Calculated properties

PET-MAD-S 1.6 (machine-learned potential) predicts that SnGeSe₂S [P2₁] (remark: doubtful: it includes the strain energy of another functional's geometry) has an energy of mixing from SnGeSe3 and SnGeS3 in the P21/c structure of 4.877 meV/atom.

r²SCAN+SOC gives a neutral iridium monovacancy (next to 10 Ir and 2 Zr) in ZrIr₇ [Fm-3m] (supercell of 32 atoms, under iridium-rich conditions) (remark: doubtful) a formation energy of 2.0 eV.

PBEsol gives the (010) surface of TlF [Pmmn] (4.4 Å film) a surface energy of 0.2 J/m2.

PBEsol+DMFT gives RhPt₂Al₄ (0001) [R-3m] (slab thickness = 13.7 Å) a largest lasting moment of a d shell in the paramagnet of 0.026 μB, a largest instantaneous moment of a d shell of 1.109 μB and a mass enhancement of the quasiparticles of 1.016.